DFT results

Experiment gives unstrained RbF (Fm-3m) a band gap of 10.4 eV. According to GW (G₀W₀@PBE), RbF (Fm-3m) (-1% uniaxial strain along [110]) has a theoretical Eg^dir of 9.542 eV.